| compound | symmetry | theory | result |
|---|---|---|---|
| AgF<sub>4</sub>Sb | #109 | r2SCAN meta-GGA | E_above_hull 102 meV/atom; cohesive energy 3.48 eV/atom; ρ<sub>calc</sub> 4.58 g/cm³; formation enthalpy with spin-orbit coupling -1.980 eV/atom |
| Zn2VWO6 | P21/c | r2SCAN+U shifted to the HSE06 gap | principal index of refraction at λ = 589 nm with vibration direction 8° from c 2.36; real part of the refractive index for E ∥ b at 589 nm 2.49; refractive index at 589 nm nearly normal to the bc plane 2.62 |